Simulation summary

## VScGe4 in F222, No. 22, (110) facet, slab thickness = 6.5 Å
DFT-PBEsol results
mean nearest-neighbour distance: 2.544 Å
z_max − z_min of the slab's atomic positions: 5.785 Å
shortest interatomic contact: 2.491 Å

## SrSbBr in Fdd2, No. 43, (100) facet, slab thickness = 6.2 Å
DFT-PBEsol results
remark: doubtful: the cells may differ in a second way, such as a distortion that only some of them made, so their differences needn't come from the stated change
mean nearest-neighbour distance: 2.911 Å
z_max − z_min of the slab's atomic positions: 4.104 Å
shortest interatomic contact: 2.670 Å

## CrTiO4 in Pmn21, No. 31, (100) facet, slab thickness = 5.8 Å
DFT-PBEsol results
mean nearest-neighbour distance: 1.764 Å
z_max − z_min of the slab's atomic positions: 4.841 Å
shortest interatomic contact: 1.681 Å

## NiPdSi2 in P21, No. 4, (001) facet, slab thickness = 13.9 Å
DFT-PBEsol results
mean nearest-neighbour distance: 2.394 Å
z_max − z_min of the slab's atomic positions: 12.16 Å
shortest interatomic contact: 2.344 Å